Computed values

At the r²SCAN+rVV10 level, a neutral vacant Se site (VSe) in Pb4S3Se [P2/m] (32-atom simulation cell, with respect to the elemental phases) shows a formation energy E_f of 2.42 eV.